Calculated properties

crystal; case; functional; remark; infrared intensity (per cell, field normal to the surface) [km/mol]
α-cristobalite SiO2(101) with 4.9 NH2 per nm²; band of the bend of NH bonded to Hf and Si (one mode per cell) at the reacting site after the step N-H* + HfCl4 → N-HfCl3* + HCl, 1.6 nm² cell; DFT (PBEsol); "not checked against measurements; one of several forms of this termination; the product may have lower forms"; 110
H-passivated Si(100)-2×1 surface made up of H–Si–Si–H dimers; band of the twist of CH2 bonded to C and N (one mode per cell) at the reacting site after the step Si-H* + Hf(NEtMe)4 → Si-NEtMe* + HfH(NEtMe)3, supercell cross-section 1.2 nm²; r²SCAN+rVV10; "not checked against measurements; this method's intensities are noisy on Si and Ge, and weak ones by twofold or more; the product may have lower forms"; 0.1